When the (10-11) face of Ag1 Pt4 (space group R-3m, #166) (slab thickness = 9.5 Å) is calculated with BEEF-vdW, the electronic density of states near the Fermi level (within about 0.2 eV) is 1.361 states/eV per atom.